Calculated properties

Q: What does PET-OMAD-S (machine-learned potential) give for Ca$_{2}$Co$_{2}$BSi in #71 (-3% equibiaxial strain in (100), other strain components zero)?
A: The energy relative to the unstrained structure is 20.95 meV per atom and the ⟨σ$_{∥}$⟩ (tension positive) is -6.897 GPa.

Q: What does MACE-MPA-0 (machine-learned potential) give for VFeIrPt in #47?
A: The lowest Γ-point phonon frequency excluding acoustic modes (imaginary reported as negative) is 100.0 cm-1.

Q: What does DFT-r2SCAN give for TaRh$_{2}$ in #63 (-1.2% isotropic strain within the (010) plane) (remark: without LO-TO splitting)?
A: The ω$_{max}$(Γ) is 236 cm-1.

Task: estimate the DFT-r2SCAN result for TaCuAl in #74.
Answer: enthalpy of formation -0.32 eV/atom

Task: estimate the DFT-PBEsol result for Ti$_{3}$GaB$_{4}$ in #47.
Answer: elastic-constant Debye temperature T$_{D}$ 879.1 K

Q: What does MACE-MPA-0 (machine-learned potential) give for YCoAl$_{5}$ in #123?
A: The lowest Γ-point phonon frequency excluding acoustic modes (imaginary reported as negative) is 150.6 cm-1.

Task: estimate the DFT-PBEsol result for SrPbBr$_{3}$Cl in #25 (remark: doubtful).
Answer: average high-frequency dielectric constant 4.380 and n$_{∞}$ (orientational average) 2.093

Q: What does DFT-HSE06 give for NaHgSbS$_{4}$ in #82 (fixed NaHgPS$_{4}$ cell)?
A: The calculated smallest valence-to-conduction band gap at the same k-point is 2.734 eV.

Task: estimate the r²SCAN-L result for MgZn$_{2}$S$_{3}$ in #156 (at p = 2 GPa).
Answer: calculated electronic band gap 2.76 eV

Q: What does DFT-PBEsol give for HZO in #7 (+1% equibiaxial strain in (001), other strain components zero) (remark: without LO-TO splitting)?
A: The ω$_{max}$(Γ) is 703 cm-1.

Task: estimate the AK13 result for Mg$_{3}$Zn$_{3}$S$_{2}$Te$_{4}$ in #156 (fixed Cd$_{3}$Zn$_{3}$S$_{2}$Te$_{4}$ cell).
Answer: calculated smallest valence-to-conduction band gap at the same k-point 1.600 eV

Task: estimate the DFT-r2SCAN result for PdNi$_{5}$ in #65.
Answer: density of states N(E) averaged over approximately E$_{F}$ ± 0.2 eV 1.263 states/eV per atom, spin polarisation in the vicinity of the Fermi level -76.56 % and largest atomic spin magnetic moment 0.835 μ_B

Q: What does PET-OMat-S+D3(BJ) (machine-learned potential) give for Sc$_{4}$In$_{3}$N$_{7}$ in #71?
A: The lowest Γ-point phonon frequency excluding acoustic modes (imaginary reported as negative) is 88.85 cm-1, the average lattice thermal conductivity at room temperature is 11.11 W/mK and the isotopically pure lattice thermal conductivity κ$_{pure}$ at room temperature, averaged over x, y and z is 11.12 W/mK.

Q: What does DFT-PBEsol give for MgHgTe2 in Pmn21 (at 1 GPa)?
A: The lowest Γ-point phonon frequency excluding acoustic modes (imaginary reported as negative) is 19.68 cm-1.

Q: What does WC give for Hf$_{2}$RhAu in #123?
A: The density of states N(E) averaged over approximately E$_{F}$ ± 0.2 eV is 0.838 states/eV per atom and the mean Fermi velocity ⟨v$_{F}$⟩ is 4.535 10⁵ m/s.

Task: estimate the DFT-PBEsol result for AgPbAlTe3 in Cm (on the lattice of AgCdAlTe3).
Answer: calculated electronic band gap 0.45 eV